amorphous InGaZnO$_4$ generated with a cooling rate of 270 K/ps, Zn atom (bonded to 4 O; to 3 O without the defect; 3.82 Å from the defect) at interstitial H (charge -1; as H on metal; nearest metals Zn at 1.6 Å, Zn at 1.8 Å, In at 2.7 Å, Zn at 3.2 Å and Zn at 3.6 Å)
functional: r2SCAN meta-GGA
remark: such values missed their lab check; a learned potential made the glass; the structure isn't a minimum in HSE06; usually not the lowest form at this charge
QCC C_Q for Zn-67: 46.5 MHz
quadrupolar asymmetry parameter η$_Q$: 0.25